When NbMoAuAl5 in Pmm2 is calculated with WC, the V/N is 15.6 Å3/atom.

When orthorhombic AlPbZnZr in Pmmm (ε_biax = -2.4% in the (001) plane) is calculated with PBEsol, the V/N is 18.8 Å3/atom.